Compound & Case & Theory & Remark & Isotropic part of the ¹¹⁵In hyperfine interaction [MHz] & Axial component of the ¹¹⁵In hyperfine tensor, (A∥ − a$_{iso}$)/2 [MHz] \\
\hline
cubic In$_2$O$_3$ & $\mathrm{Ca_{In}}$ defect, charge +1, spin 1, on the In site with 6 O at a mean 2.18 Å, about Ci symmetry, nucleus: In with 6 O at 2.14 to 2.20 Å, 2.15 Å from the atom with the most spin, mean of 2 alike & PBEsol on HSE06 geometries & a lower, rearranged state exists; the isotropic part lacks core polarization & -60.5 & -1.00 \\
Si & nearest-neighbor $\mathrm{In_{Si}}$–$\mathrm{Fe_{i}}$ pair, charge 0, spin 3/2, about C2v symmetry, nucleus: In with 4 Si at 2.51 to 2.62 Å and 1 Fe at 2.74 Å, part of the defect, 2.74 Å from the atom with the most spin & HSE & the isotropic part lacks core polarization & -3.94 & 13.7 \\